1. surface reaction AlHCl2_ads → AlHCl_ads + Cl_ads on single-crystal Ru(0001): optB88-vdW//rev-vdW-DF2 (remark: the same calculation in rev-vdW-DF2 missed its lab check; the saddle is mainly another motion than the bond's breaking) E_TS − E_IS, with the adsorbed reactant as initial state 0.10 eV, apparent activation energy relative to the gas-phase reactant -2.75 eV